According to r2SCAN on r2SCAN+rVV10 geometries, a C atom (in C4F5; bonded to 2 F and C; 1.9 Å above the adsorbate-free surface's top heavy atom) of reacted hexafluorobutadiene (split into C4F5 (on Si) and F (on Si)) on silicon (100) surface (2×1) whose dimers each carry one hydrogen atom and one OH group, with all the groups on the same side of the row (coverage = 0.85/nm2) (remark: other products may be lower) has a Bader atomic charge q(C) in the electronic ground state of 1.04 e.
According to r2SCAN on r2SCAN+rVV10 geometries, a C atom (in C3H7O; bonded to 3 H and C; one of 2 alike) of reacted iPrOH (split into C3H7O (on Si) and H (on O)) on dehydrated amorphous SiO₂ with strained, exposed Si sites and 1.4 free OH/nm² (coverage = 0.69/nm2) (remark: one small patch, and a learned potential made the glass; the surface is metastable, as it has a lower form; other products may be lower) has a Bader atomic charge q(C) in the electronic ground state of 0.05 e, a final-state partial charge on C from Bader analysis, including the charge of the core hole of -1.11 e, an adsorbate Bader electron gain in the core-hole state (overstates charge transfer) of 0.07 and a range of initial-state C 1s core-level shifts among like atoms (max − min) of 0.28 eV.
At the r2SCAN on r2SCAN+rVV10 geometries level, a C atom (bonded to 2 F and C, and to Ru of the surface; C-F 1.35 to 1.48 Å, C-C 1.50 Å, C-surface Ru 2.10 Å) of intact adsorbed hexafluorobutadiene on bare Ru(0001) surface (coverage = 0.99/nm2) shows a Bader atomic charge q(C) in the electronic ground state of 0.88 e, a final-state partial charge on C from Bader analysis, including the charge of the core hole of 0.12 e and an adsorbate Bader electron gain in the core-hole state (overstates charge transfer) of 0.89.
According to r2SCAN on r2SCAN+rVV10 geometries, a C atom (in C9H24HfN3; bonded to 2 H, N and C; C-N 1.49 Å, C-C 1.52 Å; one of 2 alike) of the adsorbed product of the step Hf(NEtMe)4 → Hf(NEtMe)3* + NEtMe* on bare α-Al2O3(0001) (coverage 0.73 per nm²) (remark: the product may have lower forms) has a Bader atomic charge q(C) in the electronic ground state of 0.32 e, a final-state partial charge on C from Bader analysis, including the charge of the core hole of -0.75 e, an adsorbate Bader electron gain in the core-hole state (overstates charge transfer) of 0.13 and a range of initial-state C 1s core-level shifts among like atoms (max − min) of 0.16 eV.
According to r2SCAN on r2SCAN+rVV10 geometries, a C atom (bonded to H and 2 C; one of 5 alike) of intact adsorbed benzaldehyde on am-HfO₂ with a surface OH concentration of 6.7 per nm² (coverage = 0.84/nm2) (remark: one small patch, and a learned potential made the glass; less sure, as electrons probably drifted into a level that the hole pulls down) has a final-state partial charge on C from Bader analysis, including the charge of the core hole of -1.25 e and an adsorbate Bader electron gain in the core-hole state (overstates charge transfer) of 0.15.
According to r2SCAN on r2SCAN+rVV10 geometries, a C atom (bonded to 3 H and Si; one of 2 alike) of intact adsorbed SiMe2(NMe2)2 on Mo(110) slab with a p(2×1) array of O adatoms in threefold-coordinated hollows (½ monolayer) (coverage = 0.89/nm2) (remark: the hole is probably overscreened in this small cell) has a final-state partial charge on C from Bader analysis, including the charge of the core hole of -1.37 e and an adsorbate Bader electron gain in the core-hole state (overstates charge transfer) of 0.35.
At the r2SCAN meta-GGA level, a pair made of interstitial C and a N interstitial defect (Cᵢ–Nᵢ) in 4H-SiC (4H, q = -1, C site (4 × Si at 1.89 Å)) shows a Bader partial charge q on one carbon atom lying 1.0 Å from the defect center of -0.96 e, a Bader partial charge q on one carbon atom lying 1.1 Å from the defect center of -1.29 e, a Bader partial charge q on one silicon atom lying 1.3 Å from the defect center of 2.86 e, a Bader partial charge q on one silicon atom lying 2.3 Å from the defect center of 2.75 e, a Bader partial charge q on one silicon atom lying 2.5 Å from the defect center of 2.74 e and a Bader partial charge q on one carbon atom lying 2.5 Å from the defect center of -2.07 e.